Calculated properties

Sr3In3Al (space group C2/m, No. 12) by r2SCAN meta-GGA → main component Vzz of the EFG tensor at Al 0.78 ×10²¹ V/m², ηQ(Al) 0.09, magnitude of the Al quadrupole coupling constant 2.77 MHz, highest Al NQR frequency 0.829 MHz
Cs3Ir2O6 (space group R-3, No. 148) by HSE06 hybrid DFT → calculated minimum direct band gap 1.22 eV
Ca5Sn2N6 (space group C2/m, No. 12) by r2SCAN meta-GGA → elastic tensor component C46 -4.0 GPa
BaRh2AsP (space group I4mm, No. 107) by r2SCAN meta-GGA → optical dielectric constant (real part, 633 nm) 3.6, ε2 at 633 nm 8.8